| Compound | Case | Functional | Remark | Bader charge of C (ground state) [e] | Bader charge of C (with the core hole, counting its charge) [e] | Adsorbate's gain of Bader electrons with the core hole (which overstates the charge transfer) |
|---|---|---|---|---|---|---|
| Si(100)-(2×1), with one Cl on each dimer atom | C atom (bonded to 3 H and Al; one of 2 alike) of intact adsorbed AlHMe2, coverage 0.85 per nm² | r2SCAN on r2SCAN+rVV10 geometries | at best metastable, as a reacted form is lower | -0.75 | -1.34 | 0.10 |
| hydroxylated wurtzite ZnO(0001), with 5.6 bridging OH per nm² | C atom (bonded to H, O and 2 C) of intact adsorbed iPrOH, coverage 0.92 per nm² | r2SCAN on r2SCAN+rVV10 geometries | the slab has an unscreened polarization field; at best metastable, as a reacted form is lower; a bond of the surface opens | 0.58 | -0.56 | 0.15 |